With r2SCAN+D4, we obtain for tetragonal C₈H₂₀NCl₅ (P4̄2m, No. 111) a cell volume per atom of 10.6 A^3/atom.
With LDA against the same structure, we obtain for tetragonal Al₂Tc (I4/mmm, No. 139) (compare: structure) a LDA energy relative to the lower-energy structure reported for its trial of 65 meV/atom.
With r2SCAN+rVV10, we obtain for monoclinic Cd₂Cs₅Tl₁₁ (Cm, No. 8) an E_form of -0.16 eV/atom.
Calculations on orthorhombic Cl₇Na₅Tl₂ (Cmmm, No. 65) with DFT (r2SCAN) yield a density of 3.63 g/cm³, a decomposition energy ΔE_d (compound minus competing phases) of 31 meV/atom and an atomization energy per atom of 3.13 eV/atom.
With DFT-PBE, we obtain for HfPtSi (Pnma) an E_form of -1.09 eV/atom.
Calculations on tetragonal Cd₂HgI₆ (I4̄2m, No. 121) with DFT (r2SCAN) yield a cell volume per atom of 56.7 A^3/atom.
Calculations on orthorhombic Co₅Sb₃Sc₃ (Imm2, No. 44) with DFT-PBE yield an E_form of -0.48 eV/atom.
With DFT (r2SCAN), we obtain for cubic Ga₂MgNi (Fm3̄m, No. 225) a cell volume per atom of 14.4 A^3/atom.